Simulation summary

| compound | space group | method | mean linear thermal expansion at 300 K in the full quasi-harmonic approximation by PBEsol [10⁻⁶/K] | share of the positive part of the expansion at 300 K that modes with a negative Grüneisen parameter cancel, by PBEsol [%] |
|---|---|---|---|---|
| quaternary Heusler MnCoNiSn | - | DFT-PBEsol | 10.7 | 0.00 |
| Nd2NiMnO6 | P21/c | DFT-PBEsol | 7.0 | 1 |
| trigonal Al4 Fe3 Mn2 | P-3m1, trigonal | DFT-PBEsol | 21.7 | 0.00 |
| Lu2CoGe2 | C2/m | DFT-PBEsol | 11.0 | 4 |
| L10 MnPd | - | DFT-PBEsol | 11.3 | 0.00 |
| hexagonal Ni3In | - | DFT-PBEsol | 13.6 | 0.00 |